First-principles data

With r2SCAN, we obtain for a-Si₀.₇N₀.₃ (2.450 g/cm3) (remark: a learned potential made the glass) a static dielectric constant of 13.460.

Calculations on a-Al₂O₃-Sc₂O₃ (33 mol% Sc₂O₃, balance Al₂O₃) with r2SCAN (remark: a learned potential made the glass) yield a static dielectric constant of 11.687.

With r2SCAN, we obtain for a-Sn₀.₄₁In₀.₃₄Ga₀.₂₅O₁.₇₀₅ (remark: a learned potential made the glass) a static dielectric constant of 13.669.

Calculations on amorphous Sn63In19Al18 oxide with r2SCAN (remark: a learned potential made the glass) yield a static dielectric constant of 15.097.

With r2SCAN, we obtain for a-Nb₂O₅-TiO₂ (molar ratio 47.1:52.9) (remark: a learned potential made the glass) a static dielectric constant of 27.297.

Calculations on amorphous Sn79Si13Zn8 oxide with r2SCAN (remark: a learned potential made the glass) yield a static dielectric constant of 13.672.

With r2SCAN, we obtain for a-Ge₄₇Se₂₈Te₂₅ (remark: a learned potential made the glass) a static dielectric constant of 23.199.

With r2SCAN, we obtain for amorphous Sn54Ga24In22 oxide (remark: a learned potential made the glass) a static dielectric constant of 14.095.

With r2SCAN, we obtain for amorphous CaO-doped SiO₂ (17 mol% CaO) (remark: a learned potential made the glass) a static dielectric constant of 5.347.

Calculations on amorphous Si40As20Se40 with r2SCAN (remark: a learned potential made the glass) yield a static dielectric constant of 8.484.

With r2SCAN, we obtain for a-Se₄₈Te₂₇As₁₄Ge₁₁ (remark: a learned potential made the glass) a static dielectric constant of 13.478.

With r2SCAN, we obtain for a-ZnO-In₂O₃-ZrO₂ (molar ratio 55.4:20.5:24.1) (remark: a learned potential made the glass) a static dielectric constant of 16.768.